DFT results

Crystal  Space group  Case  Method  Remark  Result
Pb₃Sn₂SeTe₄  R3̄m, no. 166  (112̄0) plane strained biaxially by +1.6%, remaining dimensions unchanged  GGA-PBEsol  -  strain energy E_s 5.427 meV per atom; mean biaxial stress (tension positive) 1.662 GPa
zinc-blende Si₀.₅Ge₀.₅  -  (110)-plane biaxial strain: +1%  Tersoff (force field)  -  strain energy E_s 2.485 meV per atom; mean biaxial stress (tension positive) 1.842 GPa
BaBi₂O₄  C2/m, no. 12  (100) plane strained biaxially by +2.4%, remaining dimensions unchanged  rVV10  -  strain energy E_s 5.764 meV per atom; mean biaxial stress (tension positive) 1.855 GPa
LaTiTaO₆  P3̄1c, no. 163  (0001)-plane biaxial strain: +0.5%  PET-OMAD-S (machine-learned potential)  -  strain energy E_s 0.360 meV per atom; mean biaxial stress (tension positive) 0.654 GPa
PbTa2O6  P4/mmm  +0.75% uniaxial strain along [001]  GGA-PBEsol  -  strain energy E_s 0.780 meV per atom; stress along the uniaxial loading direction (positive for tension) 2.381 GPa
Zn₃S₂Se  P3m1, no. 156  (0001)-plane biaxial strain: +1.5%  PET-OMAD-S+D3(BJ) (machine-learned potential)  -  strain energy E_s 4.070 meV per atom; mean biaxial stress (tension positive) 2.177 GPa
Pb3SnSeTe3  P4/mmm  +1% biaxial strain in the (001) plane  r²SCAN  -  strain energy E_s 2.536 meV per atom; mean biaxial stress (tension positive) 1.198 GPa
α-CaF₂  -  (110) plane strained biaxially by +3%, remaining dimensions unchanged  DFT-LDA  -  strain energy E_s 15.24 meV per atom; mean biaxial stress (tension positive) 5.849 GPa
ZnTe  F-43m  +4.5% shear strain between [001] and [110]  r²SCAN  -  strain energy E_s 6.165 meV per atom; τ 1.505 GPa
NaGeCl3  R3c  +2.25% biaxial strain in the (0001) plane, other dimensions held  GAM  -  strain energy E_s 0.698 meV per atom; mean biaxial stress (tension positive) 0.450 GPa
InGa5BAs7  R3m  -3% uniaxial strain along [0001]  r²SCAN  -  strain energy E_s 9.738 meV per atom; stress along the uniaxial loading direction (positive for tension) -4.651 GPa
CaO₂  Cmcm, no. 63  (001) plane strained biaxially by +3%, remaining dimensions unchanged  r²SCAN  -  strain energy E_s 11.55 meV per atom; mean biaxial stress (tension positive) 4.465 GPa
NaCdPO₄  I4̄, no. 82  (100)-plane biaxial strain: -1.5%  r²SCAN  -  strain energy E_s 1.555 meV per atom; mean biaxial stress (tension positive) -1.097 GPa
CsRbK2Au2Sb2  Pm  -1.5% biaxial strain in the (001) plane  PET-MAD-S 1.6 (machine-learned potential)  -  strain energy E_s 1.115 meV per atom; mean biaxial stress (tension positive) -0.282 GPa
Cd3Zn3S2Se4  P3m1  -1.6% uniaxial strain along [1-100]  r²SCAN  -  strain energy E_s 1.117 meV per atom; stress along the uniaxial loading direction (positive for tension) -0.902 GPa
Pd₄AuSn  C2/m, no. 12  +1.5% uniaxial deformation along [001]  SevenNet-0 (machine-learned potential)  -  strain energy E_s 0.491 meV per atom; stress along the uniaxial loading direction (positive for tension) 0.567 GPa
MgSc₂Pd₃  P4/mmm, no. 123  uniaxial [110] strain of +3.6%, laterally clamped  PET-OMat-S (machine-learned potential)  -  strain energy E_s 10.35 meV per atom; stress along the uniaxial loading direction (positive for tension) 5.034 GPa
wurtzite BP  P6₃mc, no. 186  (0001)-plane biaxial strain: -1%  DFT-LDA  -  strain energy E_s 3.743 meV per atom; mean biaxial stress (tension positive) -5.117 GPa
Ag₃PS₄  Pmn2₁, no. 31  (100)-plane biaxial strain: -0.5%  PET-MAD-S 1.6 (machine-learned potential)  -  strain energy E_s 0.247 meV per atom; mean biaxial stress (tension positive) -0.383 GPa
MgCdTe2  P-4m2  +2.4% biaxial strain in the (001) plane  PBEsol+D3  -  strain energy E_s 3.681 meV per atom; mean biaxial stress (tension positive) 0.734 GPa
ordered SnS₀.₂₅Se₀.₇₅  R3̄m, no. 166  -3.6% uniaxial deformation along [11̄00]  vdW-DF-C09  -  strain energy E_s 6.082 meV per atom; stress along the uniaxial loading direction (positive for tension) -1.925 GPa
Nb10CoRh  C2/m  +1.5% biaxial strain in the (100) plane  PET-OMat-S (machine-learned potential)  -  strain energy E_s 5.555 meV per atom; mean biaxial stress (tension positive) 3.336 GPa
ZrO₂  Pca2₁, no. 29  (010)-plane biaxial strain: +0.5%  GGA-PBEsol  -  strain energy E_s 0.660 meV per atom; mean biaxial stress (tension positive) 1.861 GPa
CdHgSTe  Pmm2  -0.8% biaxial strain in the (001) plane  r²SCAN  -  strain energy E_s 0.497 meV per atom; mean biaxial stress (tension positive) -0.330 GPa
AlSCl  P3m1  +1.5% uniaxial strain along [1-100]  DFT-LDA  -  strain energy E_s 0.992 meV per atom; stress along the uniaxial loading direction (positive for tension) 1.213 GPa
MgCoGe  P4/nmm, no. 129  (001)-plane biaxial strain: +0.75%  PET-OMAD-S (machine-learned potential)  -  strain energy E_s 0.955 meV per atom; mean biaxial stress (tension positive) 1.359 GPa
HgPtCl₆  C2/m, no. 12  uniaxial [001] strain of +3%, laterally clamped  rVV10  -  strain energy E_s 2.945 meV per atom; stress along the uniaxial loading direction (positive for tension) 1.194 GPa
InAl3P2As2  R3m  +2% biaxial strain in the (0001) plane  r²SCAN  -  strain energy E_s 9.414 meV per atom; mean biaxial stress (tension positive) 3.189 GPa
Rh2Cu3  R-3m  +1.5% biaxial strain in the (0001) plane  PET-MAD-S 1.6 (machine-learned potential)  -  strain energy E_s 5.301 meV per atom; mean biaxial stress (tension positive) 4.415 GPa
SnSb₂S₂Te₂  R3m, no. 160  +1.6% uniaxial deformation along [11̄00]  r2SCAN+rVV10  -  strain energy E_s 1.096 meV per atom; stress along the uniaxial loading direction (positive for tension) 0.645 GPa
Mo₂ReSSe₅  Cm, no. 8  (001)-plane biaxial strain: -2.4%  rVV10  doubtful: two programs disagree under rVV10  strain energy E_s 10.90 meV per atom
B₂PAs  P4̄m2, no. 115  uniaxial [100] strain of -3.6%, laterally clamped  rMS-RPBEl  -  strain energy E_s 20.39 meV per atom; stress along the uniaxial loading direction (positive for tension) -14.53 GPa